Computed values

crystal & space group & case & functional & remark & result \\
\hline
the reaction Ti(CH3CH(CH3)O)2N* → Ti(CH3CH(CH3)O)N* + CH3CH(CH3)O* on N/Ti-terminated TiN(100) & - & - & rev-vdW-DF2 & - & length of the breaking Ti-O bond in the transition state 3.51 angstrom; modulus of the imaginary harmonic frequency of the transition structure on a rigid slab 24 cm^-1; q$_{ads}$(TS), net Bader charge -0.94 e; change in forward activation energy on including zero-point energy -0.03 eV \\
a-InZnO (In:Zn = 2:1) & - & O atom (bonded to 4 In; 3.72 Å from the defect) at an O vacancy (charge +2; the missing O was bonded to 3 In; nearest metals In at 2.3 Å, In at 2.7 Å, In at 2.8 Å, Zn at 2.9 Å and Zn at 3.0 Å) & r²SCAN & not checked against measurements; a learned potential made the glass; includes a lasting rearrangement of the glass; without the cell's charged background, about 0.2 eV higher per unit of positive charge; with the core hole its sign may differ & O 1s binding energy shift in the initial-state approximation, relative to the O mean in the pristine film 0.31 eV; ΔE$_{B}$(O 1s, initial state) with respect to the same site in the defect-free cell 0.20 eV \\
combined attack of H$_{3}$PO$_{4}$ and H$_{3}$O⁺ on Si(OH)$_{3}$-OH with Si–O bond breaking in aqueous medium & - & microsolvated by 3 additional H2O, c(preassociated etchant) = 1 mol/L, associative path & ωB97M-V/SMD//B3LYP-D4 & this method missed its lab check & Gibbs free energy barrier at 25 °C (largest rise from the reactants or any preceding minimum) 56.3 kJ mol⁻¹; base-10 logarithm of the per-bond Eyring rate in s⁻¹ at 25 °C and a pre-associated etchant concentration of 1 mol L⁻¹ 2.9 \\
single Ti adatom at a square-microfacet (A-type) step on the Cu(111) surface & - & - & transition-state theory on r2SCAN+rVV10 & this method missed its lab check on barriers; the adatom is metastable, as it's lower once it enters or rearranges the surface; only a scale, as the barrier is under 3 kT & k$_{terrace}$ per path for hopping (T = 25 °C) 2.4e+11 s⁻¹; k$_{terrace}$ per path for hopping (T = 100 °C) 3.4e+11 s⁻¹; k$_{terrace}$ per path for hopping (T = 250 °C) 5.1e+11 s⁻¹; k$_{terrace}$ per path for hopping (T = 400 °C) 6.4e+11 s⁻¹ \\
diamond-cubic Ge & Fd-3m & Mo on Ge's site, in its lowest form at each charge & HSE06 & - & isotropic elastic dipole in charge state 0 (positive for lattice expansion) 2.1 eV \\
single Pt atom adsorbed on Ir(110) & - & - & PBEsol & the same calculation in r2SCAN+rVV10 missed its lab check on metal adatoms & adsorption energy referenced to the isolated gas-phase atom (negative if bound) -6.629 eV \\
hydroxylated β-Ga2O3(010), with 5.8 terminal OH and 5.8 bridging OH per nm² & - & surface Ga atom (bonded to 5 O, and to C of the adsorbate; 1.6 Å below the adsorbate-free surface's top heavy atom) beside the adsorbed product of the step O-GaMe2* → O-Ga(CH2)* + CH4 (earlier: GaMe3 binds at O-H and loses Me as CH4), coverage 0.73 per nm² & r2SCAN ΔSCF on r2SCAN+rVV10 geometries & its lab check passed, but had no case like this; the product may have lower forms & ΔE$_{B}$(Ga 2p3/2) relative to the substrate line -0.31 eV; initial-state contribution to the Ga 2p3/2 core-level shift relative to the substrate peak -0.24 eV; Ga 2p3/2 XPS shift due to final-state effects, measured from the substrate's own peak -0.07 eV \\
interstitial H near the interface of Al2O3 on Al0.25Ga0.75N(0001) & - & 5.0 Å into the Al0.25Ga0.75N from interface 2, the N face, (000-1), of Al0.25Ga0.75N against Al2O3, bonded to 1 N at charge +1, bonded to 1 Al + 2 Ga at charge -1 & HSE06 & one site in one model; shallow levels aren't counted & q(E$_{F}$ = E$_{VBM}$), Al$_{0.25}$Ga$_{0.75}$N 1 e; stable charge state for the Fermi level at the Al$_{0.25}$Ga$_{0.75}$N conduction band minimum -1 e \\
alpha-Al2O3 & R-3c & interstitial Ta, net spin 2 μB at charge -1 and 1 μB at charge -2, in a metastable form at charge -1 & HISS & one charge is never the lowest (negative U); such values missed their lab check & vertical transition energy for radiative electron capture, initial charge state -1 1.44 eV; E$_{abs}$ for electron photoemission to the conduction band from q = -2 (vertical) 3.95 eV; E$_{em}$ for hole capture at q = -2 (vertical, if radiative) 5.50 eV; Franck-Condon photoionization energy for hole release from charge -1 8.01 eV \\
cleavage of the Ge–O bond by aqueous OH⁻ in the Ge(OH)-OGeOH cluster model of GeO & - & 3 additional explicit H₂O, etchant at 1 mol L⁻¹, associative reaction path & ωB97M-V/SMD//B3LYP-D4 & this method missed its lab check & ΔG of the reactant complex vs. separated reactants (25 °C) 18.9 kJ mol⁻¹; Gibbs energy of activation for TS1 measured from the separated reactants (Ge-O formation and H transfer, 25 °C) 18.9 kJ mol⁻¹; free energy of intermediate 1 (adduct) at 25 °C with respect to the separated reactants -50.2 kJ mol⁻¹; Gibbs free energy of TS2 (2 H transfers) relative to the separated reactants at 25 °C 7.4 kJ mol⁻¹; G(INT2, adduct) − G(separated reactants) at 25 °C -8.1 kJ mol⁻¹; ΔG(TS3, Ge–O cleavage) vs. separated reactants at 25 °C 22.7 kJ mol⁻¹ \\
in-plane diffusion of the Al interstitial within the (11-22) twin boundary in WC-type TaN & - & - & RPBE & not checked against measurements; some host atoms leave their sites in the lowest form & ΔE$_{m}$ ([1-100]) 2.50 eV; ΔE$_{m}$ ([11-2-3]) 0.75 eV; lowest-direction migration energy relative to bulk -1.52 eV; migration barrier in the easiest direction minus the bulk's, plus the segregation energy -10.49 eV \\
V_Si near the nitrided SiO$_{2}$/4H-SiC interface on the polar faces & - & 0.6 Å into the 4H-SiC from interface 1, the Si face, (0001), of 4H-SiC against nitrided SiO2, at a site bonded to 3 C + 1 N & HSE06 & one site in one model; the defect moves or rebonds away from this site & total spin magnetisation in charge state +1 1 μ_B; smallest N-C spacing across the vacancy for defect charge +1 1.48 angstrom; Hirshfeld spin on the main spin-bearing atom, C, q = +1 0.51 μ_B \\
monoclinic HfO2 & P21/c & Mg on Hf's site next to W on Hf's site, in its lowest form at each charge & HSE06 & the supercell may bias an open shell's anisotropy; not checked against measurements & minimum principal component of the elastic dipole tensor, charge state -2, Fermi level at the valence band maximum (positive for expansion) -7.2 eV; middle principal elastic dipole moment at charge -2, Fermi level at VBM (sign convention: positive expands the crystal) -4.8 eV; elastic dipole tensor, max. principal value (q = -2, E$_{F}$ at VBM, > 0 for expansion) 3.4 eV \\
amorphous La2Si2O7 & - & reaction Si-O + HBr → Si-Br + H-O of one molecule with one Si-O bond, at one 1.63 Å bond picked as typical, with the attacked Si bonded to 4 O, and the leaving O to 1 Si and 2 La at angles of 103° and 134° to the bond & rev-vdW-DF2 on r2SCAN+rVV10 geometries & the same calculation in r2SCAN+rVV10 missed its lab check on reaction energies; a learned potential made the glass; other bonds change too; the search is unsure in glasses with a metal; the molecule splits at another bond first & Δ$_{r}$E relative to the infinitely separated molecule and glass, negative if exoergic 0.92 eV \\
an O vacancy holding one H in amorphous In-Ta oxide (In:Ta = 5:1) & - & - & HSE06 (relaxed in HSE06) & a learned potential made the glass; not checked against measurements; the RPA puts such levels lower in energy; single trapped electrons weren't searched, and may be lower in hybrids; at some sites another trap is over 1 eV lower & standard deviation over sites of the Fermi level at which charge states +1 and -1 have equal formation energy 0.16 eV; σ of ε(+1/-1) over sites, after any downhill hop at each charge 0.27 eV \\
bond-breaking step CH$_{3}$CH$_{2}$I* → CH$_{3}$CHI* + hydrogen adatom on ruthenium (0001) with a preadsorbed CH$_{2}$CHCHCH$_{2}$ density of 2.0 nm⁻² & - & A = 1.02 nm² & optB88-vdW//rev-vdW-DF2 & not checked against measurements; an adsorbed state may be short-lived & energy change of the surface reaction, each species adsorbed on its own 1.50 eV \\